First-principles data

## FeVOF5 in No. 4
PBE results
theoretical density: 3.17 g/cm^3
E_coh: 4.86 eV per atom
electronic DOS g(E_F): 0.23 per eV per atom

## Gd4AsP2 in No. 15
r2SCAN results
theoretical density: 6.78 g/cm^3
E_hull (compound itself excluded from the hull): 31 meV atom⁻¹
E_coh: 5.17 eV per atom
electronic DOS g(E_F): 0.32 per eV per atom

## SrCdSn in No. 186
r2SCAN results
theoretical density: 6.03 g/cm^3
E_coh: 2.67 eV per atom
electronic DOS g(E_F): 0.05 per eV per atom

## MgMnFeF6 in No. 113
r²SCAN+U results
theoretical density: 3.81 g/cm^3
E_hull (compound itself excluded from the hull): 8 meV atom⁻¹

## MgGeF6 in R-3
r2SCAN results
theoretical density: 3.68 g/cm^3
E_hull (compound itself excluded from the hull): -122 meV atom⁻¹
E_coh: 4.50 eV per atom

## LuAcO2Cl2 in No. 26
r2SCAN results
theoretical density: 7.17 g/cm^3
E_coh: 6.06 eV per atom

## KAg2P3 in No. 15
r²SCAN+rVV10 results
theoretical density: 4.56 g/cm^3
E_coh: 3.16 eV per atom

## RbLa2AgSe4 in No. 166
r²SCAN+rVV10 results
theoretical density: 5.53 g/cm^3
E_hull (compound itself excluded from the hull): 47 meV atom⁻¹
E_coh: 4.68 eV per atom

## AcOBr (actinium oxybromide) in No. 129
vdW-DF3-opt2 results
theoretical density: 7.81 g/cm^3
E_hull (compound itself excluded from the hull): -202 meV atom⁻¹
experimental value: density 7.89 g/cm³ (tetragonal)

## α-praseodymium metaborate
r²SCAN+rVV10 results
theoretical density: 4.38 g/cm^3
E_hull (compound itself excluded from the hull): 10 meV atom⁻¹

## Cs3PaS4 in Pnma
r²SCAN+rVV10 results
theoretical density: 4.07 g/cm^3
E_hull (compound itself excluded from the hull): 110 meV atom⁻¹
E_coh: 4.25 eV per atom

## Y2RhAgBi2 in No. 122
r²SCAN+rVV10 results
theoretical density: 8.91 g/cm^3
E_hull (compound itself excluded from the hull): 22 meV atom⁻¹
E_coh: 4.58 eV per atom
electronic DOS g(E_F): 0.01 per eV per atom

## Li2MgGa in F-43m
PBE results
theoretical density: 2.57 g/cm^3
E_hull (compound itself excluded from the hull): -13 meV atom⁻¹
E_coh: 2.08 eV per atom
electronic DOS g(E_F): 0.29 per eV per atom

## Tl6PbI10 in No. 163
r²SCAN+rVV10 results
theoretical density: 6.99 g/cm^3
E_hull (compound itself excluded from the hull): -18 meV atom⁻¹
E_coh: 2.54 eV per atom
experimental value: Tl6PbI10 (P-62c): density 6.87 g/cm³

## ZrVGe in No. 129
r2SCAN results
theoretical density: 7.06 g/cm^3
E_coh: 5.50 eV per atom
electronic DOS g(E_F): 0.40 per eV per atom

## Cs2SnF6 (cesium hexafluorostannate) in No. 164
PBE results
theoretical density: 4.40 g/cm^3
E_hull (compound itself excluded from the hull): -93 meV atom⁻¹
E_coh: 4.04 eV per atom

## Hf3Ta2O11 in No. 2
r2SCAN results
theoretical density: 9.84 g/cm^3
E_coh: 7.43 eV per atom

## MnInAlS4 in I-4
r2SCAN results
theoretical density: 3.32 g/cm^3
E_hull (compound itself excluded from the hull): 23 meV atom⁻¹
E_coh: 4.04 eV per atom

## VIr2Zn in No. 225
PBE results
theoretical density: 14.90 g/cm^3
E_hull (compound itself excluded from the hull): 101 meV atom⁻¹
E_coh: 5.61 eV per atom
electronic DOS g(E_F): 1.31 per eV per atom

## Ca3Fe2O5Cl2 in No. 139
r2SCAN results
theoretical density: 3.69 g/cm^3
E_hull (compound itself excluded from the hull): 14 meV atom⁻¹
E_coh: 5.19 eV per atom

## Cr2GeAsO8 in Imm2
r2SCAN results
theoretical density: 5.57 g/cm^3
E_hull (compound itself excluded from the hull): 6 meV atom⁻¹
E_coh: 4.93 eV per atom

## MnReF6 in No. 87
r²SCAN+U results
theoretical density: 4.65 g/cm^3
E_hull (compound itself excluded from the hull): 13 meV atom⁻¹

## Mn4Co2Ga2C in No. 139
r2SCAN results
theoretical density: 7.51 g/cm^3
E_coh: 4.17 eV per atom
electronic DOS g(E_F): 0.40 per eV per atom

## Rb3AlV2O8 in P-3m1
r²SCAN+rVV10 results
theoretical density: 4.06 g/cm^3
E_hull (compound itself excluded from the hull): 18 meV atom⁻¹
E_coh: 5.44 eV per atom